First-principles data

* Hg₃TeSe₂ in #6: LDA (remark: doubtful: it includes the strain energy of another functional's geometry) energy of mixing ΔE_mix (reference states: HgSe and HgTe, both in space group R3m) 10.68 meV/atom
* Zr₂IrZn(010) surface in #11, film 4.3 angstroms in thickness: r2SCAN vacuum work function 4.04 eV
* NbW₅Mo₄(110) surface in #123, film 8.9 angstroms in thickness: HSE06 vacuum work function 4.81 eV
* AgCu₂Al₄ in #166, neutral Ag vacancy defect, 28-atom supercell, referenced to the pure elements: r²SCAN+SOC ΔE_f 0.84 eV
* theta-aluminium oxide, substitutional Ge impurity at the O site (site 2 of 3), 1 out of 36: AM05 total magnetization of the cell 2.001 μ_B, largest atomic spin magnetic moment 0.666 μ_B
* GdPS in Pnma, I substituting for S (site 2 of 2), 1 in 16: PBEsol length of lattice vector a 5.377 angstrom, unit cell dimension b 5.305 angstrom, c 16.64 angstrom, average distance from the impurity site to the 5 nearest atoms 2.974 angstrom, volume change per atom 0.949 %
* MoRh3Zn2 in P4/mmm, (101) surface, 8.2 Å film: LDA density of states within about 0.2 eV of the Fermi energy 0.793 states/eV per atom
* Zr3V2Ag in P4/mmm: LDA density of states within about 0.4 eV of the Fermi energy 1.377 states/eV per atom
* CdZn₇S₆Te₂ in #8, substitutional Sb impurity at the Te site (next to 1 Cd and 3 Zn), 1 out of 4: r²SCAN+D4 (remark: doubtful) total magnetization of the cell 0.331 μ_B, largest atomic spin magnetic moment 0.093 μ_B
* AgCu₄Zn₅ in #123: r²SCAN+D3(BJ)-ATM enthalpy of formation -0.09 eV atom⁻¹
* Y₃Cu₄Si₂ in #12: r²SCAN+D3(BJ)-ATM+SOC density of states within about 0.4 eV of the Fermi energy 0.431 states/eV per atom
* ScSCl in #59, sheet, layer count 2: HSE06+D3 (remark: doubtful) electron band mass 1.12 m_0
* Pr₂NBi in #129: HSE06 calculated VBM–CBM gap 0.00 eV
* V₂CS in #194, substitutional Zr impurity at the vanadium site, 1 out of 16: PBEsol length of lattice vector a 3.099 angstrom, c 10.75 angstrom, average distance from the impurity site to the 3 nearest atoms 2.209 angstrom, volume change per atom 2.550 %
* Pt₃Pd₂Zn₄(10-11) surface in #164, film 10.1 angstroms in thickness: HISS density of states within about 0.2 eV of the Fermi energy 0.240 states/eV per atom
* CuZrF6 in C2/m: r2SCAN volume 15.8 Å³/atom